Computed values

* an adlayer of atomic Mo on Si-terminated tetragonal MoSi2(112), 1.24 nm² cell: optB88-vdW//rev-vdW-DF2 (remark: not checked against measurements; the surface itself rearranges; at best metastable in rev-vdW-DF2; lies above a mixture of thinner and denser layers in rev-vdW-DF2; may be far too high, as forms that rebuild the surface were set aside) mean formation energy per adsorbate (12.9 per nm², against Mo(s)) 0.65 eV
* I–W pair (neutral atoms, isolated), ΔE = E_pair − ΣE_atom, lowest electronic state identified: scalar-relativistic MP2 (remark: not checked against measurements) interaction energy (0.6 Å apart) 2293.5 eV, interaction energy (0.7 Å apart) 1313.4 eV, interaction energy (0.8 Å apart) 777.8 eV, interaction energy (0.9 Å apart) 481.7 eV, interaction energy (1 Å apart) 308.4 eV, interaction energy (1.1 Å apart) 200.6 eV
* loss of one F atom from adsorbed SiCl₃F to the surface, forming SiCl₃* and F*, on Si-terminated CoSi₂(111): harmonic transition-state theory on r2SCAN+rVV10//rev-vdW-DF2 (remark: the same calculation in rev-vdW-DF2 missed its lab check on barriers) log10 of the forward rate constant in s⁻¹ (200 °C) -1.8, log10 of the forward rate constant in s⁻¹ (300 °C) 0.6, log10 of the forward rate constant in s⁻¹ (400 °C) 2.4, log10 of the backward rate constant in s⁻¹ (300 °C, per site at unit coverages) -4.5, log10 of the reaction probability per collision from the gas (300 °C) -12.3
* monoclinic (P21/c) HfO2 with N on 6.25% of the anion sites and compensating vacancies on 3.12% of the O sites, stress-free, Hf32O58N4 cell: DFT (r2SCAN) mean static permittivity (at fixed strain) 17.6, lowest principal static permittivity (at fixed strain) 15.4, middle principal static permittivity (at fixed strain) 18.4, highest principal static permittivity (at fixed strain) 19.0
* gaseous InMe2(AsH3)⁺, singlet, cation of: (arsine)dimethylindium: ωB97X-D3(BJ) zero-point energy 2.631 eV
* anion bond dissociation (PbO⁻ → O + Pb⁻, gas phase): ωB97M-V//ωB97X-D3(BJ) (remark: not checked against measurements) dissociation energy at 0 K 4.26 eV
* V_O+2H complex in a-InGaZnO (In:Ga:Zn = 1:1:4), mean over sites, Fermi level at the conduction band minimum, against ½O₂ and ½H₂: hybrid DFT (HSE06) (remark: a learned potential made the glass; not checked against measurements) formation energy (charge +2) 2.81 eV, formation energy (charge 0) 3.64 eV
* alpha-quartz SiO2 (P3221), Ge on Si's site next to P on Si's site, charge 0, spin 1/2, about C1 symmetry, nucleus: Ge with 4 O at 1.78 to 2.12 Å, part of the defect and with the most spin: DD-PBE0 on HSE06 geometries (remark: this charge is never the stable one) quadrupole coupling eQVzz/h of ⁷³Ge 43.5 MHz, net spin on the atom (in its Voronoi cell) 0.511 electrons